iridium silicide (IrSi) (Pnma, No. 62), dissolved Au, rich limits set by the pure elements or spontaneous vacancies, ignoring other compounds by optB86b-vdW on r²SCAN geometries (remark: the same calculation in r2SCAN missed its lab check) -> activation energy for Si-vacancy-mediated diffusion at equilibrium under Ir-rich conditions, referenced to the most stable site 3.63 eV, activation energy for Si-vacancy-mediated diffusion at equilibrium under Si-rich conditions, referenced to the most stable site 7.52 eV
transition state of the gas-phase protolysis Ru(CH3)Cp(CO)2 + N2H4 → Ru(NH2NH)(CH3)(CO)2 + CpH, singlet path by ωB97X-D3(BJ) -> interatomic distance R(Ru-C) of the cleaving bond 2.56 Å, breaking-bond Ru-C MBO 0.56, interatomic distance R(H-N) of the cleaving bond 1.36 Å, breaking-bond H-N MBO 0.32, distance between the Ru and N atoms of the bond being made 2.06 Å, Mayer bond order of the incipient Ru···N bond 0.93
Cl-Si(111) with one Si-Cl bond on each topmost Si atom, recoil ejection of Cl from the surface, kick 50° from the outward normal at a random open azimuth to the Cl atom, which has 1 Cl-Si bond to the surface and is outermost, 1.15 nm² cell at 0 K by HSE06 on r²SCAN geometries (remark: the same calculation in r2SCAN missed its lab check on differences between elements' cohesive energies) -> neutral Cl removal energy at frozen geometry 3.99 eV
reaction Ti(CH3)2Cp2* + H* → Ti(CH3)2(Cp)* + CpH* on Si-terminated TiSi(210) (axes b < c < a) by harmonic transition-state theory on optB88-vdW//rev-vdW-DF2 (remark: the same calculation in rev-vdW-DF2 missed its lab check on barriers; the path may rise further; only an estimate, as no saddle converged) -> base-10 logarithm of the per-site forward rate constant in s⁻¹ at 200 °C and unit coverages -1.0, base-10 logarithm of the per-site forward rate constant in s⁻¹ at 300 °C and unit coverages 1.5, base-10 logarithm of the per-site forward rate constant in s⁻¹ at 400 °C and unit coverages 3.3, log10 of the reverse rate coefficient in s⁻¹ per surface site at 300 °C, for unit coverages of the reacting species 0.1
V_O near the HfO$_2$/Ge(001) interface, 0.2 Å into the amorphous HfO2 from interface 2, the lower (001) face of Ge against HfO2, at a site bonded to 2 Ge + 1 Hf, Fermi level at the VBM of Ge, against O2 molecules by HISS (remark: one site in one model; not checked against measurements) -> defect formation energy E$_f$ for q = -1 4.71 eV, defect formation energy E$_f$ for q = -2 5.78 eV
SiO$_2$-covered 4H-SiC(11$\bar{2}$0), C atom (bonded to 1 C at 1.57 Å and 3 Si at 1.93 to 1.95 Å; 1.7 Å from the defect's centre; 3.9 Å into the 4H-SiC from the interface) at a Si vacancy (charge +1; spin moment 1 μB; 5.3 Å into the 4H-SiC from the interface) in a stack by PBEsol ΔSCF on HSE06 geometries (remark: atoms' shifts narrowly missed their lab check; one small model of the interface; the mean of any spin-split line; atoms move off their sites) -> C 1s CLS vs. the mean BE inside defect-free 4H-SiC 1.14 eV
anatase TiO2 (I41/amd), Bi on Ti's site, net spin 1 μB at charge 0 and 0 μB at charge -1 by HSE06 + one-dimensional multiphonon theory (remark: one charge is never the lowest (negative U); other routes probably dominate; depends on where the coupling is taken; such values missed their lab check badly, and real capture can be far faster) -> σ$_n$ (direct multiphonon, 300 K, q = 0) 3.8e-19 cm², σ$_n$ (direct multiphonon, 150 K, q = 0) 4.7e-19 cm², σ$_n$ (direct multiphonon, 450 K, q = 0) 3.6e-19 cm², electron capture coefficient C$_n$ at 300 K by direct multiphonon capture, initial charge state 0 4.8e-12 cm³/s, E$_a$ of the electron capture cross section around 300 K, defect initially in charge state 0 0.00 eV
prereaction complex for gas-phase formation of MoO$_2$(CH$_3$CH$_2$O)Cl and HCl from MoO$_2$Cl$_2$ and CH$_3$CH$_2$OH by protonolysis, singlet by ωB97X-D3(BJ) -> Mo–Cl separation for the bond that undergoes scission in the reaction 2.30 Å, Mayer bond order (MBO) of the Mo–Cl bond cleaved during the reaction 0.90, H–O separation for the bond that undergoes scission in the reaction 0.97 Å, Mayer bond order (MBO) of the H–O bond cleaved during the reaction 0.94, molybdenum–oxygen distance for the bond that the reaction forms 2.38 Å, Mayer bond order of the new Mo–O bond made by the reaction 0.24
molybdenum nitride (MoN) (Pnma, No. 62), vacancy-mediated Li diffusion, on Mo's site, paired with a vacancy of Mo, axes b < c < a by PBEsol on r²SCAN geometries (remark: not checked against measurements; the perfect host can distort, which makes this less sure; a structure wasn't relaxed in its final electronic state; activation energies built on it missed their lab check) -> migration barrier E$_m$ (∥ [010]) 2.74 eV, upper bound on the migration barrier within the (100) plane 2.88 eV, upper bound on the migration barrier for three-dimensional diffusion 3.61 eV, maximum saddle-point energy of the dopant-moving jumps, with the lowest dopant–vacancy pair as zero 0.93 eV
ruthenium at the coincidence-lattice interface of molybdenum (110) with the (0001) face of β-phase Si$_3$N$_4$, one solute atom per 1.05 nm², matched at 15:2 surface cells, rotated by 19.5°, Si3N4 strained by 3.6% and 1.5% by RPBE (remark: the same calculation in r2SCAN missed its lab check; an idealized interface, with no sites tried inside the Si3N4; the fracture surfaces are metastable; the parted face has a broken bond, near which the guest sits; includes a transfer of charge that parted faces wouldn't have) -> Rice-Wang embrittlement energy per solute atom, signed negative for embrittlers and positive for cohesion enhancers, solute ending up on the Si$_3$N$_4$ fracture surface 1.17 eV
(10$\bar{1}$0)-oriented LaCl$_3$ surface, ligand transfer Cl* + Sn(acac)2 → acac* + SnCl(acac), which hands acac to a top La atom (originally bonded to 8 Cl), 1.96 nm² cell by transition-state theory on HSE06-D3(BJ)//r²SCAN+rVV10 (remark: r2SCAN+rVV10 missed its lab check on barriers; the products lie above the transition state) -> log10 k (k in s⁻¹) at 150 °C, starting from an intermediate 9.1, log10 k (k in s⁻¹) at 250 °C, starting from an intermediate 9.7, log10 k (k in s⁻¹) at 350 °C, starting from an intermediate 10.2
the reaction Si(CH3)3(OCH(CH2N(CH3)2)(CH3))* → Si(CH3)2(OCH(CH2N(CH3)2)(CH3))* + CH3* on Cu(111) by harmonic transition-state theory on RPBE//rev-vdW-DF2 (remark: the reactant is unbound in this method, so this means little) -> log10 of the forward rate coefficient in s⁻¹ at 200 °C -16.6, log10 of the forward rate coefficient in s⁻¹ at 300 °C -11.8, log10 of the forward rate coefficient in s⁻¹ at 400 °C -8.4
non-crystalline In-Ga oxide of metal composition In:Ga = 1:1, O atom (bonded to 3 In; to 4 In without the defect; 1.53 Å from the defect) at an O vacancy holding one H (charge -1; as H on metal; the missing O was bonded to 3 In and 1 Ga; nearest metals Ga at 1.9 Å, In at 2.4 Å, In at 2.6 Å, In at 2.7 Å and In at 3.1 Å) by LAK on r²SCAN geometries (remark: such values missed their lab check; a learned potential made the glass; it may ionize in a larger cell; metals trap two of the electrons, and in HSE06 such forms are almost never as stable as charge +1; includes a lasting rearrangement of the glass) -> ¹⁷O quadrupolar coupling constant C_Q 4.57 MHz
CH$_3$CH$_2$I on Ru(0001) with 1.3 cod nm⁻² preadsorbed, 1.59 nm² cell, cod: 1,5-cyclooctadiene by rev-vdW-DF2 -> d$_{min}$(I–Ru), adsorbate I to surface Ru 2.70 Å, longest intra-adsorbate C-H bond length 1.11 Å, C–C bond length in the adsorbate 1.50 Å, C–I bond length in the adsorbate 2.31 Å
θ-Al2O3 (C2/m), N on O's site next to interstitial H, in its lowest form at each charge by hybrid DFT (HSE06) (remark: the pair may not be bound; its two charges lie on unlike sites or axes; not checked against measurements) -> (2+/0) defect level above the top of the valence band 0.77 eV, pressure dependence of the (+2/0) level above E$_V$, d(E$_T$ − E$_V$)/dP -9 meV/GPa, pressure coefficient of E$_C$ − ε(+2/0) 55 meV/GPa
amorphous Ga-Zn oxide (Ga:Zn = 1:2), O atom (bonded to 1 Ga and 2 Zn; 3.53 Å from the defect) at an O vacancy (charge +2; the missing O was bonded to 4 Zn; nearest metals Zn at 2.2 Å, Zn at 2.6 Å, Zn at 2.8 Å, Ga at 3.1 Å and Zn at 3.3 Å) by DFT (r2SCAN) (remark: such values missed their lab check; a learned potential made the glass; includes a lasting rearrangement of the glass) -> ¹⁷O quadrupolar coupling constant C_Q 4.53 MHz, quadrupolar asymmetry parameter η$_Q$ 0.87